First-principles data

Nb5TaP6 [Imm2] by optB88-vdW => electronic DOS in a window of about ±0.4 eV centered on the Fermi energy 0.264 states/eV per atom
Al4ScLuO8 [C2/m], on the lattice of LuScFe4O8 by PBEsol (remark: doubtful) => electronic DOS in a window of about ±0.4 eV centered on the Fermi energy 0.284 states/eV per atom
Pb3C2Ge [Cm] by PBEsol => electronic DOS in a window of about ±0.4 eV centered on the Fermi energy 0.188 states/eV per atom
PdPtSi2 [Pmn21] by PBE => electronic DOS in a window of about ±0.4 eV centered on the Fermi energy 0.274 states/eV per atom, energy relative to the ordered P21/m structure 4.143 meV/atom
Hf3Ta5C8 [R-3m], on the lattice of Ta5Nb3C8 by PBEsol => electronic DOS in a window of about ±0.4 eV centered on the Fermi energy 0.263 states/eV per atom
CoNi2Al3 [P2/m] by revPBE => electronic DOS in a window of about ±0.4 eV centered on the Fermi energy 0.564 states/eV per atom
ordered PtGe0.25Si0.75 [Pmc21], +2% uniaxial strain along [010] by rSCAN (remark: doubtful: the average over energy may be far from the value at the Fermi level itself, and can even change the other way) => electronic DOS in a window of about ±0.4 eV centered on the Fermi energy 0.246 states/eV per atom
Pd3CoSi8 [Pmmm] by PBE => electronic DOS in a window of about ±0.4 eV centered on the Fermi energy 0.275 states/eV per atom
TiW2HfO8 [Cmmm], +1% uniaxial strain along [001] by r2SCAN => electronic DOS in a window of about ±0.4 eV centered on the Fermi energy 0.379 states/eV per atom, energy relative to the unstrained structure 1.194 meV/atom, σ (uniaxial, tension positive) 3.480 GPa
La2Zn17 [R-3m], +2.25% uniaxial strain along [1-100] by r2SCAN => electronic DOS in a window of about ±0.4 eV centered on the Fermi energy 0.252 states/eV per atom
Zn7Nb6 [R-3m] by PBE+SOC => electronic DOS in a window of about ±0.4 eV centered on the Fermi energy 0.633 states/eV per atom
ReTiW2S8 [P3m1], -2% uniaxial strain along [11-20] by PBE+D3(BJ) (remark: doubtful) => electronic DOS in a window of about ±0.4 eV centered on the Fermi energy 0.303 states/eV per atom, DOS spin polarization near EF 12.86 %, largest atomic spin magnetic moment 0.317 μ_B
LiInO [P4/mmm] by PBEsol => electronic DOS in a window of about ±0.4 eV centered on the Fermi energy 0.165 states/eV per atom
Co8MoNbTa2 [P3m1], +0.8% uniaxial strain along [0001] by PBEsol => electronic DOS in a window of about ±0.4 eV centered on the Fermi energy 1.516 states/eV per atom, DOS spin polarization near EF -10.67 %, largest atomic spin magnetic moment 1.007 μ_B
VTiW2O8 [Pmmm] by LDA (remark: doubtful: the cells may be in different spin or electronic states, so their differences needn't come from the stated change) => electronic DOS in a window of about ±0.4 eV centered on the Fermi energy 0.598 states/eV per atom
Cr6YGe6 [P6/mmm] by revTPSS => electronic DOS in a window of about ±0.4 eV centered on the Fermi energy 0.744 states/eV per atom
Al2YP [P6222] by PBE => electronic DOS in a window of about ±0.4 eV centered on the Fermi energy 0.536 states/eV per atom
NbSn3S8 [P-6m2], on the lattice of NbSn3Se8 by PBE (remark: doubtful) => electronic DOS in a window of about ±0.4 eV centered on the Fermi energy 0.368 states/eV per atom
Y5Pb3 [P63/mcm], +3% biaxial strain in the (10-10) plane by optB86b-vdW => electronic DOS in a window of about ±0.4 eV centered on the Fermi energy 0.701 states/eV per atom
TaMoS2Se2 [P3m1] by PBEsol => electronic DOS in a window of about ±0.4 eV centered on the Fermi energy 0.338 states/eV per atom
NiPtFeMn [Pmm2], -0.5% biaxial strain in the (001) plane by PBE => electronic DOS in a window of about ±0.4 eV centered on the Fermi energy 0.960 states/eV per atom, largest atomic spin magnetic moment 3.503 μ_B, energy relative to the unstrained structure 0.631 meV/atom, avg. in-plane stress (+ = tension) -1.502 GPa
TiZrGe [Cmcm] by PBE => electronic DOS in a window of about ±0.4 eV centered on the Fermi energy 1.187 states/eV per atom, isotropic shear modulus μ (Hill approximation) 62.03 GPa, Hill-averaged Young's modulus 159.2 GPa, maximum zone-centre phonon frequency ω_max of the modelled cell 284.4 cm⁻¹, isotropic Poisson ratio (VRH) 0.283, isotropic aggregate VP 5.696 km s⁻¹
Mo3TaS8 [Pmm2], -1.6% uniaxial strain along [001] by PBE => electronic DOS in a window of about ±0.4 eV centered on the Fermi energy 0.226 states/eV per atom
B2NP [P3m1], at 4 GPa by PBE+D3(BJ) => electronic DOS in a window of about ±0.4 eV centered on the Fermi energy 0.224 states/eV per atom